Crystal & Space group & Method & Elastic tensor component C$_{44}$ [GPa] & Poisson's ratio (Voigt–Reuss–Hill average) & Speed of sound (longitudinal, polycrystalline) [km/s] & Polycrystalline transverse sound velocity [km/s] & θ$_D$ from elastic constants [K] \\
\hline
rhombohedral In$_8$Pt$_6$Si & R$\bar{3}$ & PET-MAD-S 1.6 (machine-learned potential) & 47.20 & 0.340 & 3.732 & 1.836 & 227.9 \\
tetragonal CdPb$_2$S$_3$ & I4/mmm & GGA-PBEsol & 10.49 & 0.315 & 3.508 & 1.824 & 210.7 \\